tetragonal La2O2Te in I4/mmm, +1.5% biaxial strain in the (001) plane / PBEsol / strain normal to the (001) plane: -1.229 %
B11 AgTi, +1.5% biaxial strain in the (001) plane / PBEsol / strain normal to the (001) plane: -1.767 %
tetragonal ordered ZnS0.5Se0.5 in P-4m2, -3% biaxial strain in the (001) plane / PBEsol / strain normal to the (001) plane: 3.554 %
Ge2SiC in P-4m2, +1.5% biaxial strain in the (001) plane / r²SCAN / strain normal to the (001) plane: -0.922 %
TiSi2C3 in I-4m2, +1% biaxial strain in the (001) plane / PBEsol / strain normal to the (001) plane: -0.867 %
tetragonal CdTi2 in I4/mmm, +1.6% biaxial strain in the (001) plane / PBEsol / strain normal to the (001) plane: -1.800 %
tetragonal AlGa2N3 in I-4m2, +1% biaxial strain in the (001) plane / PBEsol / strain normal to the (001) plane: -1.105 %
tetragonal rutile SnO2, +1.5% biaxial strain in the (001) plane / PBEsol / strain normal to the (001) plane: -1.000 %